| formula | space group | system | theory | longest distance from W to its first shell of neighbours [Å] | strain normal to the (001) plane [%] |
|---|---|---|---|---|---|
| monoclinic Hf<sub>2</sub>WTiO<sub>8</sub> | #6 | under biaxial strain of -0.8% in the (001) plane | PBEsol | 2.043 | 0.975 |